Computed values

Calculations on orthorhombic TlGaTeSe (space group Ama2) with PBE (remark: doubtful: the gap is so narrow that the bands may be inverted) yield an effective mass of electrons of 0.40 m0. With WC, we obtain for tetragonal CsKBrI (space group P4mm) an effective mass of electrons of 0.36 m0. With r²SCAN, we obtain for arsenopyrite (FeAsS) (ε_biax = -2.25% in the (001) plane, all other strains zero) an effective mass of electrons of 2.09 m0. Calculations on tetragonal PbTiO3 (space group P4mm) with GLLB-SC (remark: doubtful) yield an effective mass of electrons of 1.01 m0. With LDA, we obtain for trigonal Mg3S2Te (space group P3m1) an effective mass of electrons of 0.23 m0. Calculations on tetragonal ordered Sn0.5Ge0.5O2 (space group P-421m) with PBE yield an effective mass of electrons of 0.17 m0. Calculations on monoclinic ordered Sn0.5Si0.5O2 (space group P21) with r²SCAN yield an effective mass of electrons of 0.59 m0. With PBEsol, we obtain for orthorhombic KYHf2O6 (space group Amm2) (remark: doubtful) an effective mass of electrons of 1.09 m0. Calculations on tetragonal Cd2ZnS3 (space group I-4m2) with PBEsol yield an effective mass of electrons of 0.13 m0. Calculations on SrPbTi2O6 (space group I-42m) with BLYP (remark: doubtful) yield an effective mass of electrons of 0.66 m0. Calculations on monoclinic ordered Zr0.5Ti0.5Cl4 (space group P2) with PBE+D3(BJ) (remark: doubtful) yield an effective mass of electrons of 5.62 m0. Calculations on monoclinic HfO2 (space group P21/c) (-3% biaxial strain in the (010) plane) with WC yield an effective mass of electrons of 1.07 m0.